Calculated properties

r²SCAN run on Ba₃Pt₄In₄ in Immm, No. 71 finished: shear modulus = 23 GPa, Young's modulus = 63 GPa
r²SCAN run on copper germanium telluride (Cu₂GeTe₃) in Imm2, No. 44 finished: shear modulus = 25 GPa, Young's modulus = 66 GPa
r²SCAN+rVV10 run on Hf2V3Co in R-3m finished: shear modulus = 70 GPa, Young's modulus = 185 GPa
r²SCAN run on Nb₂Ru₆B in Fm3̄m, No. 225 finished: shear modulus = 142 GPa, Young's modulus = 366 GPa
r²SCAN run on In2Ga4O9 in C2/m finished: shear modulus = 67 GPa, Young's modulus = 176 GPa
r²SCAN run on Pt₂Sn₃ in P6₃/mmc, No. 194 finished: shear modulus = 35 GPa, Young's modulus = 97 GPa
r²SCAN+U run on Cu₄O(PO₄)₂ in Pnma, No. 62 finished: shear modulus = 47 GPa, Young's modulus = 124 GPa
r²SCAN run on Bi₂O₂(C₄O₄) in C2/m, No. 12 finished: shear modulus = 19 GPa, Young's modulus = 48 GPa
r²SCAN run on SrGeO3 in P21/c finished: shear modulus = 32 GPa, Young's modulus = 83 GPa
r²SCAN run on ZrTa₂Al₄ in I4/mmm, No. 139 finished: shear modulus = 101 GPa, Young's modulus = 246 GPa
r²SCAN run on Sr₄Pd₅Zn₃ in Pm, No. 6 finished: shear modulus = 23 GPa, Young's modulus = 62 GPa
r²SCAN+rVV10 run on MgCu₂ in Cmcm, No. 63 finished: shear modulus = 41 GPa, Young's modulus = 107 GPa; vs experimental value: MgCu2 (Fd-3m): shear modulus = 36 GPa (Voigt average from measured stiffnesses)
r²SCAN+U run on MnAs₂O₆ in P3̄1m, No. 162 finished: shear modulus = 76 GPa, Young's modulus = 196 GPa
r²SCAN run on orthorhombic platinum silicide in Pnma, No. 62 finished: shear modulus = 77 GPa, Young's modulus = 202 GPa
r²SCAN run on ZnTi₅N₆ in C2/m, No. 12 finished: shear modulus = 179 GPa, Young's modulus = 442 GPa
r²SCAN run on Y₄Si₃ in I4̄3d, No. 220 finished: shear modulus = 47 GPa, Young's modulus = 117 GPa
r²SCAN+rVV10 run on YFe₂Si₂ in I4/mmm, No. 139 finished: shear modulus = 74 GPa, Young's modulus = 187 GPa
r²SCAN run on LuMn₆Ge₆ in P6/mmm, No. 191 finished: shear modulus = 99 GPa, Young's modulus = 240 GPa
r²SCAN+D4 run on AgAsS in Pca21 finished: shear modulus = 16 GPa, Young's modulus = 44 GPa
r²SCAN run on Pb₈Ti₈O₂₃ in Pmm2, No. 25 finished: shear modulus = 37 GPa, Young's modulus = 94 GPa
r²SCAN run on ordered Cu₂Te₂.₅S₀.₅ in Pmmn, No. 59 finished: shear modulus = 14 GPa, Young's modulus = 40 GPa
r²SCAN run on Y₈C₃OS₄ in R3̄m, No. 166 finished: shear modulus = 80 GPa, Young's modulus = 194 GPa
r²SCAN run on La₃Cu₂Ge₄ in P6̄2m, No. 189 finished: shear modulus = 59 GPa, Young's modulus = 143 GPa
r²SCAN run on MnAl3 in I4/mmm finished: shear modulus = 73 GPa, Young's modulus = 168 GPa
r²SCAN run on NdCdGa in P6₃mc, No. 186 finished: shear modulus = 47 GPa, Young's modulus = 114 GPa
r²SCAN run on InAl₂N₃ in P6₃mc, No. 186 finished: shear modulus = 93 GPa, Young's modulus = 238 GPa
r²SCAN+rVV10 run on KBaSb in P6̄2m, No. 189 finished: shear modulus = 14 GPa, Young's modulus = 36 GPa
r²SCAN run on Sc6Pt5Ag in Immm finished: shear modulus = 38 GPa, Young's modulus = 104 GPa
r²SCAN run on Nb2C in Pbcn finished: shear modulus = 118 GPa, Young's modulus = 305 GPa
r²SCAN run on GeSeS in P2₁/c, No. 14 finished: shear modulus = 7 GPa, Young's modulus = 18 GPa
r²SCAN+rVV10 run on BaCdSe₂ in Pnma, No. 62 finished: shear modulus = 21 GPa, Young's modulus = 53 GPa
r²SCAN+rVV10 run on Ba₃AlSb₃ in Cmce, No. 64 finished: shear modulus = 18 GPa, Young's modulus = 45 GPa